DFT results

Q: What does DFT-HSE06 give for substitutional nitrogen (N_O) near the interface in an amorphous SiO2-on-InGaZnO4 stack, both layers amorphous (0.3 Å into the amorphous SiO2 from interface 1, at a site bonded to 1 In + 1 Si + 1 Zn) (remark: one site in one model; shallow levels aren't counted; includes a wider rearrangement of the stack; a more oxidized form may be more stable; its depth differs with its charge)?
A: The stable charge state at the VBM of amorphous InGaZnO4 is 5 e and the defect charge state with the Fermi level at the conduction band edge of amorphous InGaZnO4 is -1 e.